| Formula | Case | Method | Remark | Result |
|---|---|---|---|---|
| H3PO4-mediated Ge–O bond scission in the GeO2 model cluster GeCl(OH)2-OGeH3 in water | extra explicit waters: 3, etchant: 1 M, mechanism: associative | r²SCAN-D4/SMD//B3LYP-D4 | this method missed its lab check | Gibbs energy of the first intermediate relative to the separated reactants (adduct, 25 °C) -5.4 kJ/mol |
| the aqueous oxidation of the Ge-Si bond of GeH2F-SiH3 (a cluster model of SiGe) by HO2⁻ | 3 further explicit waters, etchant at 1 mol/L, multistep oxidation | r²SCAN-D4/SMD//B3LYP-D4 | this method missed its lab check | Gibbs energy of the first intermediate relative to the separated reactants (adduct, 25 °C) 13.3 kJ/mol; Gibbs energy of the second intermediate relative to the separated reactants (with the bond whole, 25 °C) -6.9 kJ/mol; Gibbs energy of the third intermediate relative to the separated reactants (with the bond broken and nothing in its place, 25 °C) -1.5 kJ/mol; Gibbs energy of the fourth transition state relative to the separated reactants (Ge-O forms and O-O breaks, 25 °C) 22.4 kJ/mol; Gibbs energy of the product complex relative to the separated reactants (25 °C) -463.2 kJ/mol |
| H3PO4-mediated Si–O bond scission in the SiO2 model cluster Si(OSiH3)(OH)F-OSiH3 in water | extra explicit waters: 3, etchant: 1 M, mechanism: associative | ωB97M-V/SMD//B3LYP-D4 | this method missed its lab check; a structure keeps a stray imaginary mode | Gibbs energy of the first intermediate relative to the separated reactants (adduct, 25 °C) 32.1 kJ/mol |
| breaking of the silicon-silicon bond in SiHF2-SiH3 (a molecular model of silicon) by the NH2O⁻ ion in water | extra explicit waters: 3, etchant: 1 M, mechanism: associative | r²SCAN-D4/SMD//B3LYP-D4 | this method missed its lab check | Gibbs energy of the first intermediate relative to the separated reactants (adduct, 25 °C) -60.1 kJ/mol; Gibbs energy of the second intermediate relative to the separated reactants (adduct, 25 °C) -13.5 kJ/mol; Gibbs energy of the third intermediate relative to the separated reactants (adduct, 25 °C) -32.2 kJ/mol; Gibbs energy of the fourth transition state relative to the separated reactants (Si-Si breaks, 25 °C) -21.1 kJ/mol; Gibbs energy of the fourth intermediate relative to the separated reactants (with the bond broken and a new group on the center, 25 °C) -54.2 kJ/mol; Gibbs energy of the fifth transition state relative to the separated reactants (H transfer, 25 °C) -58.9 kJ/mol |
| silicon nitride wet-etch step in which aqueous H3O⁺ breaks the Si-N bond of the model cluster Si(NH2)3-NH2 by acid hydrolysis | extra explicit waters: 4, etchant: 1 M, mechanism: associative | PBE0-D3(BJ)/SMD//B3LYP-D4 | this method missed its lab check; a structure keeps a stray imaginary mode | Gibbs energy of the first intermediate relative to the separated reactants (adduct, 25 °C) -34.0 kJ/mol |